Simulation summary

gold tin antimonide AuSnSb in #216 by HSE => theoretical band gap 0.00 eV
ordered Hf0.5Zr0.5O2 in #31 by r2SCANh => median optical transition energy 9.806 eV
Nb4CoAs in P4/mcc, (101) surface, 3.9 Å film by HSE => theoretical band gap 0.00 eV
Ca-Pt-Ga-Sn compound Ca2Pt2GaSn3 in #8 by PET-MAD-S 1.6 (machine-learned potential) => wavenumber of the lowest-lying optical phonon at the Brillouin zone centre (negative if imaginary) 60.57 1/cm
W-Mo-Co compound W2Mo2Co in #8, (010) slab, 6.3 Å thick layer by HSE => magnetic moment 0.32 μB per atom
CdI2-type hafnium disulfide, Li_Hf, 1 of 9 replaced by r2SCAN+rVV10 => energy of substitution 6.21 eV
La-Co-Ga-Sn compound La3CoGa3Sn2 in #189 by PET-OMat-S (machine-learned potential) => bulk modulus K 61 GPa
orthorhombic silver indium sulfide(100) surface, 3.5 Å thick layer by vdW-DF2 (remark: doubtful: it includes the strain energy of another functional's geometry) => γ_surf 0.31 J m⁻²
niobium boride Nb3B2 in #127, Zn_Nb (12-fold site), 1 of 18 replaced by BEEF-vdW => average DOS within approximately ±0.4 eV of the Fermi level 0.345 states/eV per atom
rubidium calcium bromide Rb2CaBr4 in #12 by GGA-PBEsol => electron band mass 0.34 mₑ
Mg-Mo-Pd compound MgMoPd6 in #123 by r2SCAN+SOC => average DOS within approximately ±0.4 eV of the Fermi level 0.548 states/eV per atom
zinc metasilicate(11-20) surface in #160, 7.8 Å thick layer by GGA-PBEsol => IP 7.08 eV
Y-Nb-Sn compound YNbSn in #129, Y_i^×, supercell size: 24 atoms, reference: pure elements by r2SCAN+D3(BJ)-ATM => E_form 3.54 eV
zirconium tungsten molybdenum carbide Zr2WMoC4 in #10, Vac_Mo^×, supercell size: 32 atoms, reference: pure elements by rev-vdW-DF2 (remark: doubtful: it includes the strain energy of another functional's geometry) => E_form 4.51 eV
cadmium mercury zinc sulfide Cd3HgZnS5 in #1, Ga_Cd (site 1 of 3), 1 of 9 replaced by r²SCAN => energy of substitution 0.81 eV
Ca-Zn-Ga compound CaZnGa3 in #107, (100) slab, 6.2 Å thick layer by GGA-PBEsol => γ_surf 0.95 J m⁻²